{"formula": "ordered Hf0.25Zr0.75Se2", "sg": "P-4m2", "xc": "GGA-PBEsol", "remark": "doubtful: it includes the strain energy of another functional's geometry", "formation energy per atom [eV per atom]": -1.1}
{"formula": "GeAs2S2Te2", "sg": "Imm2", "xc": "MACE-MPA-0 (machine-learned potential)", "formation energy per atom [eV per atom]": 0.0}
{"formula": "alpha-quartz GeO2", "sg": "P3121", "xc": "AM05", "remark": "doubtful: it includes the strain energy of another functional's geometry", "formation energy per atom [eV per atom]": -1.6, "experiment": "formation enthalpy -132.58 kcal/mol (hexagonal, 298 K, fluorine bomb calorimetry)"}
{"formula": "ZrSiC2", "sg": "P63mc", "xc": "GGA-PBEsol", "formation energy per atom [eV per atom]": 0.0}
{"formula": "Ge2Sc2Te5", "sg": "P-3m1", "xc": "MACE-MPA-0 (machine-learned potential)", "remark": "doubtful: it includes the strain energy of another functional's geometry", "formation energy per atom [eV per atom]": -0.7}
{"formula": "HgZnSTe", "sg": "P3m1", "xc": "DFT-LDA", "formation energy per atom [eV per atom]": -0.3}
{"formula": "TlGeI3", "sg": "R3m", "xc": "DFT-LDA", "formation energy per atom [eV per atom]": -0.7}
{"formula": "RuCoNiSi6", "sg": "P3m1", "xc": "DFT-LDA", "formation energy per atom [eV per atom]": -0.5}